| Compound | Symmetry | Case | Method | Remark | Polycrystalline P-wave velocity [km/s] | Polycrystalline transverse sound velocity [km/s] | Debye temperature (elastic) [K] | measured |
|---|---|---|---|---|---|---|---|---|
| cubic FeIr3 | No. 221 | - | PET-OMat-S (machine-learned potential) | not the ground state | 4.388 | 2.912 | 394.2 | - |
| PtNi3Al4 | Im-3m | - | MACE-MPA-0 (machine-learned potential) | - | 5.516 | 2.431 | 349.2 | - |
| La6C2BiSb | Fm-3m | - | MACE-MPA-0 (machine-learned potential) | - | 3.460 | 1.823 | 201.5 | - |
| hexagonal BSe | No. 194 | - | rev-vdW-DF2 | - | 6.179 | 3.853 | 531.5 | - |
| Al8PAs3Sb4 | C2 | - | PBEsol | - | 5.296 | 2.959 | 333.0 | - |
| rhombohedral AuAg | No. 166 | - | BEEF-vdW | - | 3.049 | 1.297 | 164.9 | - |
| hexagonal La2Pt8NiPd | No. 194 | - | PBEsol | - | 4.398 | 2.256 | 288.0 | - |
| monoclinic CrRu2Pt6 | No. 12 | - | PBEsol | not the ground state | 4.802 | 2.389 | 328.7 | - |
| Fe2CdSi | P4/mmm | - | PBEsol | - | 5.626 | 3.103 | 442.6 | - |
| cubic CoCu7 | No. 225 | - | HSE06 | not the ground state; doubtful | 4.847 | 2.563 | 371.4 | - |
| tetragonal MnCo2Ni | No. 123 | - | PBEsol | - | 6.735 | 3.822 | 581.4 | - |
| ZrFeRu4 | F-43m | - | SevenNet-0 (machine-learned potential) | - | 4.976 | 1.110 | 150.3 | - |
| cubic Ir7Ga | No. 225 | - | HSE06 | - | 5.505 | 3.156 | 433.1 | - |
| cubic Ca6Zn2N | No. 225 | - | PET-OMat-S (machine-learned potential) | - | 4.269 | 2.148 | 236.7 | - |
| cubic KVBr6 | No. 216 | - | PBEsol | - | 1.938 | 0.755 | 80.30 | - |
| simple cubic BaBiO3 | - | - | MACE-MPA-0 (machine-learned potential) | - | 5.036 | 2.804 | 359.4 | - |
| KVN2 | Fd-3m | - | PET-MAD-S 1.6 (machine-learned potential) | - | 7.451 | 3.537 | 458.4 | - |
| tetragonal HfPdCo | No. 107 | - | r2SCAN | - | 4.488 | 2.288 | 304.6 | - |
| murdochite-type Mg6MnO8 | - | - | PET-OMat-S (machine-learned potential) | - | 8.636 | 5.253 | 797.7 | - |
| cubic Fe11Si5 | No. 221 | - | MACE-MPA-0 (machine-learned potential) | - | 6.908 | 3.712 | 555.9 | - |
| AlB2-type CrB2 | P6/mmm | - | PBEsol | - | 9.191 | 5.160 | 879.1 | Debye temperature = 726 K |
| cubic MoMnFeZn | No. 216 | - | PET-OMat-S (machine-learned potential) | - | 5.880 | 3.000 | 430.9 | - |
| cubic Li9NSe3 | No. 221 | - | MACE-MPA-0+D3(BJ) (machine-learned potential) | - | 6.012 | 3.706 | 516.3 | - |
| TaMo | Fd-3m | on the lattice of WMo | EAM (force field) | - | 5.338 | 2.668 | 354.6 | - |